{"compound": "cubic CaF2(111) on top of tetragonal WSi2(110)", "method": "r2SCAN+rVV10", "remark": "an idealized interface; this method failed its lab check", "inverse interface capacitance 1/Ci (ions frozen) [m²/F]": 2.5, "clamped-ion equivalent oxide thickness change ΔEOT [angstrom]": 0.9}
{"compound": "orthorhombic YAlO3(110) on top of hexagonal Ru(0001)", "method": "r2SCAN+rVV10", "remark": "an idealized interface; this method failed its lab check", "inverse interface capacitance 1/Ci (ions frozen) [m²/F]": 0.6, "clamped-ion equivalent oxide thickness change ΔEOT [angstrom]": 0.2}
{"compound": "cubic MgO(100) on top of tetragonal RuO2(100)", "method": "r2SCAN+rVV10", "remark": "an idealized interface; this method failed its lab check", "inverse interface capacitance 1/Ci (ions frozen) [m²/F]": 1.1, "clamped-ion equivalent oxide thickness change ΔEOT [angstrom]": 0.4}
{"compound": "P42/mnm MgF2(110) on Fm-3m Au(100)", "method": "r2SCAN+rVV10", "remark": "an idealized interface; this method failed its lab check", "inverse interface capacitance 1/Ci (ions frozen) [m²/F]": 3.7, "clamped-ion equivalent oxide thickness change ΔEOT [angstrom]": 1.3}
{"compound": "orthorhombic LaScO3(001) on top of cubic Ni(110)", "method": "r2SCAN+rVV10", "remark": "an idealized interface; this method failed its lab check", "inverse interface capacitance 1/Ci (ions frozen) [m²/F]": -0.8, "clamped-ion equivalent oxide thickness change ΔEOT [angstrom]": -0.3}
{"compound": "Fm-3m BaF2(110) on P4/mmm TiAl(001)", "method": "r2SCAN+rVV10", "remark": "an idealized interface; this method failed its lab check", "inverse interface capacitance 1/Ci (ions frozen) [m²/F]": -8.2, "clamped-ion equivalent oxide thickness change ΔEOT [angstrom]": -2.8}
{"compound": "R-3c Ga2O3(0001) on graphene", "method": "r2SCAN+rVV10", "remark": "an idealized interface; this method failed its lab check", "inverse interface capacitance 1/Ci (ions frozen) [m²/F]": 7.6, "clamped-ion equivalent oxide thickness change ΔEOT [angstrom]": 2.6}
{"compound": "tetragonal ZrO2(001) on top of hexagonal Ru(10-11)", "method": "r2SCAN+rVV10", "remark": "an idealized interface; this method failed its lab check", "inverse interface capacitance 1/Ci (ions frozen) [m²/F]": -0.7, "clamped-ion equivalent oxide thickness change ΔEOT [angstrom]": -0.2}
{"compound": "Fd-3m C(100) on Fm-3m Pd(100)", "method": "r2SCAN+rVV10", "remark": "an idealized interface; this method failed its lab check", "inverse interface capacitance 1/Ci (ions frozen) [m²/F]": -1.8, "clamped-ion equivalent oxide thickness change ΔEOT [angstrom]": -0.6}
{"compound": "hexagonal BN(0001) on top of hexagonal Ti(0001)", "method": "r2SCAN+rVV10", "remark": "an idealized interface; this method failed its lab check", "inverse interface capacitance 1/Ci (ions frozen) [m²/F]": -6.6, "clamped-ion equivalent oxide thickness change ΔEOT [angstrom]": -2.3}
{"compound": "rhombohedral LaAlO3(11-20) (distorted by relaxation) on top of cubic RuAl(110)", "method": "r2SCAN+rVV10", "remark": "an idealized interface; this method failed its lab check", "inverse interface capacitance 1/Ci (ions frozen) [m²/F]": -0.6, "clamped-ion equivalent oxide thickness change ΔEOT [angstrom]": -0.2}